1. tetragonal HgNiPtTi in I-4m2: SevenNet-0 (machine-learned potential) (remark: doubtful: it relaxed to a cell whose proportions differ from the given one's by over 8%; without LO-TO splitting) top zone-centre optical mode 158 cm-1